Calculated properties

## H2I3 (space group No. 43), Te substituting for I (site 1 of 2), 1 of 18 replaced
HSE06+D3(BJ) results
remark: doubtful
electronic density of states near the Fermi level (within about 0.4 eV): 0.189 states/eV per atom

## Sc2PbZrO6 (space group No. 146), Fe substituting for Sc (site 2 of 2), 1 of 8 replaced
r²SCAN results
lattice parameter a: 5.556 Å
length of lattice vector c: 14.52 Å
avg. dopant–NN distance (6 neighbors): 2.080 Å
ΔV/V (per-atom volumes): -0.981 %

## AuAgIn4(101) (space group No. 123), 15.1 Å thin film
r²SCAN results
surface energy γ: 0.64 J/m2

## Cu2SiO3 (space group Cmc21), (110) surface, 14.0 Å film
r²SCAN results
conduction band minimum below the vacuum level: 4.73 eV